{"compound": "bare Ni(111)", "system": "ordered monolayer of the thiol C11H24S (R-SH → RS* + ½ H2, R = undecyl), 4.81 molecules per nm², 1 per cell", "method": "r²SCAN+rVV10 on rev-vdW-DF2 geometries", "remark": "not checked against measurements; uncertain by about 0.2 μB", "spin moment of the ferromagnetic slab after coating minus that before [μB per molecule]": -0.4}